Simulation summary

Task: estimate the r²SCAN result for Au5La2Ge3 [Ibam, orthorhombic].
Answer: theoretical Eg 0.0 eV